r2SCAN with HSE06 band edges predicts that the Ti_{Na} defect in TiNaCsO3 in Cmcm, No. 63 has a unpaired electrons (charge +3) of 0.00, a unpaired electrons (charge +2) of 1, a unpaired electrons (charge +1) of 2, a unpaired electrons (charge 0) of 3 and a unpaired electrons (charge -1) of 2.
r2SCAN with HSE06 band edges predicts that Zn vacancy in LiNbO3-type ZnGeO3 in R3c has a unpaired electrons (charge +2) of 0.00, a unpaired electrons (charge +1) of 1, a unpaired electrons (charge 0) of 0.00, a unpaired electrons (charge -1) of 1 and a unpaired electrons (charge -2) of 0.00.